DFT results

| Formula | Symmetry | Case | Functional | Result |
|---|---|---|---|---|
| TiSnSe2S2 | No. 10 | 2 + 2 superlattice | r²SCAN+D3(BJ) | average distance from Se to its 3 nearest neighbors 2.623 Å; average distance from S to its 3 nearest neighbors 2.518 Å |
| ZrSnS2TeSe | No. 6 | 2 + 2 superlattice | r²SCAN+D3(BJ) | average distance from Se to its 3 nearest neighbors 2.716 Å; average distance from Te to its 3 nearest neighbors 2.931 Å |